Calculated properties

Ba2Bi2O7 in Imma, La on Ba's site, site 4a at 0 0 0 by HSE06 (remark: further charges may be stable) → E(0/1+) - E_VBM 1.42 eV, donor ionization energy (0/1+) 0.01 eV
Ba6SnNb4O18 in R-3m, Sb on Sn's site, in the growth that favours it most by r2SCAN with HSE06 band edges → formation energy at the VBM for charge state +1 -3.26 eV
rutile GeO2 in No. 136, aluminum–silicon complex (AlGe–SiGe) by HSE06 → association energy (positive = bound) for Al_Ge[0] + Si_Ge[0] -> (Al_Ge-Si_Ge)[0] 0.17 eV, association energy (positive = bound) for Al_Ge[1-] + Si_Ge[0] -> (Al_Ge-Si_Ge)[1-] 0.00 eV
DyBi2O4I in No. 123, substitutional tellurium impurity at the iodine site (TeI), at the chemical potential limit most favorable to the defect by r2SCAN with HSE06 band edges → energy of defect formation with the Fermi level at the gap centre 0.32 eV
ScAlN2 in Pmc21, Al on Sc's site by r2SCAN with HSE06 band edges (remark: Its formation energy is below zero at every Fermi level, so either the crystal takes up this defect in bulk, or a competing phase that would limit it isn't listed) → E(0/1+) - E_VBM 0.14 eV, donor ionization energy (0/1+) 4.09 eV
CuAl2Si2O7F2 in No. 62, (010) facet, top layer F, then Al, from the bulk band edges by r2SCAN → ionization energy 9.5 eV
InAlTe3 in No. 9, antisite tellurium on the indium sublattice (TeIn) by r2SCAN+rVV10 with HSE06 band edges (remark: further charges may be stable) → full width at half maximum of the emission band at 300 K for electron capture at charge 0 0.32 eV
NbVO5 in No. 62, neutral niobium vacancy defect (Va_Nb), Nb-rich limit by r2SCAN → E_form 14.7 eV
Li2ScIO6 in No. 146, substitutional magnesium impurity at the scandium site (MgSc) by r2SCAN with HSE06 band edges (remark: further charges may be stable) → acceptor ionization energy (1-/0) 1.36 eV, E_CBM - E(1-/0) 3.31 eV
La2MgZnS5 in No. 36, (100) facet, top layer La2MgZnS5, then La2MgZnS5 by r2SCAN → displacement of surface lanthanum atoms away from the middle of the slab -0.24 Å, displacement of surface magnesium atoms away from the middle of the slab -0.51 Å, displacement of surface zinc atoms away from the middle of the slab -0.29 Å
Ba2Hf3O8 in No. 12 by r2SCAN with HSE06 band edges (remark: only lower bounds) → Fermi-level limit for hole doping measured upward from the top of the valence band 1.21 eV, n-type Fermi-level limit below the conduction band edge 0.17 eV
alpha-SnO, fluorine–potassium complex (FO–KSn) by r2SCAN → association energy (positive = bound) for F_O[1+] + K_Sn[1-] -> (F_O-K_Sn)[0] 0.57 eV